{"formula": "BGaN2", "sg": "R3m", "case": "under an applied pressure of 20 GPa", "xc": "LDA", "volume [Å³ per atom]": 7.9}
{"formula": "CoFeO3", "sg": "R-3", "xc": "PET-OMat-S (machine-learned potential)", "elastic constant C44 [GPa]": 110.0, "Poisson's ratio (Hill average)": 0.278, "longitudinal speed of sound in a polycrystal [km/s]": 7.572, "transverse speed of sound in a polycrystal [km/s]": 4.198, "elastic Debye temperature [K]": 655.4}
{"formula": "Pb5S4Se", "sg": "R-3m", "xc": "MACE-MPA-0 (machine-learned potential)", "volume [Å³ per atom]": 27.8}
{"formula": "Cs2F2GaH4Li", "sg": "C2/m", "case": "uniaxial strain ∥ [001]: -2%", "xc": "PBEsol", "lowest optical phonon at the zone centre (negative if imaginary) [cm⁻¹]": 52.83, "mean electronic relative permittivity": 3.229, "long-wavelength refractive index (mean over directions)": 1.797}
{"formula": "MgSnN2", "sg": "R-3m", "xc": "PET-OMat-S+D3(BJ) (machine-learned potential)", "shear modulus (Hill average) [GPa]": 119.9, "Young's modulus (Hill average) [GPa]": 289.6, "elastic constant C11 [GPa]": 375.4, "elastic constant C12 [GPa]": 97.31, "elastic constant C13 [GPa]": 55.49, "elastic constant C33 [GPa]": 326.1}
{"formula": "CrNaNbS4", "sg": "P2/m", "xc": "PBE", "energy of formation [eV per atom]": -0.99}
{"formula": "AsISn2", "sg": "R-3m", "case": "under an applied pressure of 3 GPa", "xc": "LDA", "change in volume [%]": -5.518}
{"formula": "nickel (Ni)", "sg": "I4/mmm", "xc": "LDA", "net moment [μB per atom]": 0.00, "experimental value": "Ni (Fm-3m): saturation moment per atom 0.6 μB (bulk value)"}